Simulation summary

Fe<sub>2</sub>TiAl (P4/mmm) was studied in DFT-r2SCAN, where its Curie temperature equals 599 K, its mean field temperature equals 790 K, its Curie Weiss temperature equals 790 K, its magnon bandwidth equals 651 meV, its spin wave stiffness equals 761 meV Å² and its exchange stiffness equals 16 pJ/m. Experimentally, Fe2TiAl (Fm-3m) has a Curie temperature of 123 K.